DFT results

Calculations on the reaction Ir(C2H4)(Cp)* → Ir(C2H4)* + (Cp)* on Ir(111) with rev-vdW-DF2 (remark: this method puts whole depositions too far uphill) yield a ΔE_r (each adsorbed species calculated separately) of -0.39 eV. Calculations on an O atom (bonded to 3 In and 1 Ga; 3.17 Å from the defect) at interstitial H (charge -1; as H on metal; nearest metals In at 1.7 Å, In at 2.1 Å, Zn at 2.5 Å, In at 3.2 Å and In at 3.4 Å) in amorphous 2:1:1 indium-gallium-zinc oxide with DFT-r2SCAN (remark: such values missed their lab check; a learned potential made the glass; usually not the lowest form at this charge; includes a lasting rearrangement of the glass) yield a ¹⁷O quadrupole coupling constant (C_Q) of 3.05 MHz and an electric-field-gradient (EFG) asymmetry η of 0.37. Calculations on an Al atom (bonded to C and 2 Cl, and to O of the surface) of intact adsorbed AlMeCl2 on hydroxylated α-Al2O3(0001), with 15.3 bridging OH per nm² (coverage 0.73 per nm²) with HSE06 ΔSCF on r2SCAN+rVV10 geometries (remark: its lab check passed, but had no case like this; its calibration, in a metal, may not carry over) yield a BE(Al 2p3/2) relative to E_vac of the surface prior to adsorption (single-line experimental calibration) of 78.62 eV. With HSE06-D3//r2SCAN+rVV10, we obtain for acetylacetone (enol) adsorbed on amorphous SiO2 with 4.1 Si-CH3 per nm² (coverage 0.69 per nm², reacted: C6H11O2 (with CH3 from the surface, on Si), 1 O-H bond opened and 1 C-C and 1 O-H bonds formed) (remark: not checked against measurements; one small patch, and a learned potential made the glass; other products may be lower) a reactive adsorption energy E_ads vs. gas-phase adsorbate (more negative = stronger binding) of -1.62 eV. Calculations on a Zn atom (bonded to 4 O; 3.28 Å from the defect) at interstitial H (charge -1; as H on metal; nearest metals Zn at 1.7 Å, In at 1.8 Å, Ga at 2.5 Å, Zn at 3.3 Å and Zn at 3.3 Å) in a-InGaZnO4 model prepared by cooling at 270 K/ps with DFT-r2SCAN (remark: not checked against measurements; a learned potential made the glass; usually not the lowest form at this charge; without the cell's charged background, about 0.2 eV higher per unit of positive charge; with the core hole its sign may differ) yield an initial-state Zn 1s core-level shift (CLS) from the mean Zn binding energy in the defect-free film of 0.06 eV and a Zn 1s binding energy shift in the initial-state approximation, relative to the same atom without the defect of 0.13 eV. Calculations on a F interstitial in cubic Dy2O3 with DFT-HSE06 (remark: a lower state may be missing; a further charge may be stable; this method missed its lab check) yield a q_max (stable charge states) of 0.00 e and a lower limit of the stable charge states of -1 e. Calculations on methoxo(methyl)bis(methylcyclopentadienyl)hafnium adsorbed on a full inhibitor layer of trimethoxy(propyl)silane (bound by Si(nPr)(OMe)3 → SiC6H15O3* + ½ H2; 1.9 per nm²), less one molecule per cell, on clean Ru(0001) (1.57 nm² surface unit cell, gas-phase pressure of 10 Pa) with transition-state theory on optB88-vdW//r2SCAN+rVV10 (remark: not checked against measurements; with estimated vibrations) yield a log10 of the equilibrium fractional coverage by the intact molecule at 250 °C, ignoring reactions of -0.7. With r2SCAN + Landauer transport, we obtain for N at the Σ17 (530)[001] symmetric tilt grain boundary in bcc Mo (interstitial, 1.15 solute atoms per nm²) (remark: this method missed its lab check on pure metals' clean boundaries; may not be converged) a change in specific resistance relative to the clean grain boundary of 0.049 fΩ m², a specific resistance of 0.910 fΩ m², a mean reflection coefficient for electrons of 52.1 % and a G/A (Landauer) of 0.5730 ×10¹⁵ S/m². Calculations on a F–vacancy defect pair (F_O–Vac_O) in baddeleyite-type HfO2 (first O site 4-coordinate by Hf, mean 2.20 Å, second O site 3-coordinate by Hf, mean 2.08 Å, spin-only moments 0 μB (charge +1) and 1 μB (charge 0)) with HISS (remark: such barriers missed their lab check, and real ones can be far lower) yield an E_b,n (classical, CC diagram, q = +1 before capture) of 0.00 eV and a Marcus activation energy for electron capture by the defect in charge state +1 of 0.00 eV. Calculations on bilayer WS2 on monolayer MoS2 with the bottom-to-top stacking sequence AbA/BaB/AcA (stacking listed bottom to top, anions in uppercase, layers strained to a common in-plane lattice constant) with r2SCAN+rVV10 (remark: not checked against measurements) yield a distance between neighboring atomic planes at the interface of layers 1 and 2 from the bottom of 3.128 Å and a distance between neighboring atomic planes at the interface of layers 2 and 3 from the bottom of 3.129 Å. Calculations on an O2_i molecule in a-In-Ga-Zn-O at an In:Ga:Zn atomic ratio of 2:3:1 (cavity-adjacent position occupied in the 0 charge state by spin-triplet O2, both O atoms uncoordinated by metal) with HISS (remark: a learned potential made the glass; not checked against measurements, and a related check on crystals missed; one site in one model) yield an effective electron–electron correlation energy U of -0.07 eV. Calculations on an O atom (bonded to 2 In and 1 Zn; 3.37 Å from the defect) at an O vacancy holding one H (charge +1; as H on metal; the missing O was bonded to 3 In; nearest metals In at 2.1 Å, In at 2.1 Å, In at 2.6 Å, In at 3.3 Å and Zn at 3.5 Å) in amorphous In-Ga-Zn oxide (In:Ga:Zn = 2:1:2) with DFT-r2SCAN (remark: not checked against measurements; a learned potential made the glass; without the cell's charged background, about 0.2 eV higher per unit of positive charge; with the core hole its sign may differ) yield an initial-state O 1s core-level shift (CLS) from the mean O binding energy in the defect-free film of -0.48 eV and an O 1s binding energy shift in the initial-state approximation, relative to the same atom without the defect of 0.10 eV.